Simulation summary

[HISS] Si replacing C near the SiO₂/4H-SiC interfaces on both polar faces (model 3), within the 4H-SiC layer, 3.8 Å from its Si-polar (0001) face adjoining SiO₂ at interface 1, site bonded to 4 Si (remark: one site in one model; the same calculation in HSE06 missed its lab check): effective Hubbard correlation energy U of the defect at charge +1 = 0.66 eV